{"compound": "clean (0001) surface of ruthenium", "system": "reaction SiMe3(NHSiMe3) → Si2C5H16N* + CH3* (SiMe3(NHSiMe3) = hexamethyldisilazane), lateral cell area: 1.01 nm²", "method": "RPBE//r²SCAN+rVV10", "remark": "not checked against measurements", "reaction energy from the separated reactants to the adsorbed products, with the surface annealed [eV]": 0.30}
{"compound": "the reaction BF2* → BF* + F* on Rh(211)", "method": "optB88-vdW//rev-vdW-DF2", "remark": "not checked against measurements", "Δ_rE for separately adsorbed species [eV]": 0.01}
{"compound": "Ir(CH2CHCH2)(CH2CCH2)(ads) → Ir(CH2CHCH2)(ads) + CH2CCH2(ads) on IrSi(011) with Si termination, axes b < a < c", "method": "optB88-vdW//rev-vdW-DF2", "remark": "this method puts whole depositions too far uphill", "Δ_rE for separately adsorbed species [eV]": 0.31}
{"compound": "clean (110) surface of molybdenum", "system": "reaction MoCl5 → MoCl4* + Cl* at a full inhibitor layer of hexafluoroacetylacetone (enol) (bound by Hhfac → C5HO2F6* + ½ H2; 2.6 per nm²), less one molecule per cell,, lateral cell area: 1.54 nm²", "method": "rev-vdW-DF2//r²SCAN+rVV10", "remark": "not checked against measurements; other bonds change too", "ΔE_r for forming the adsorbed products from the non-interacting reactants [eV]": -4.99}